Calculated properties

α-cristobalite SiO2(101) with 4.9 single silanols per nm², band of the Si-O stretch of OH bonded to Si (the higher in wavenumber of 2 such; one mode per cell) at the reacting site after the step O-H* + HfCp(NMe2)3 → O-Hf(C5H5)(NMe2)2* + HNMe2, 1.6 nm² cell / PBEsol (remark: the product may have lower forms) / mean length of the stretching bonds 1.612 Å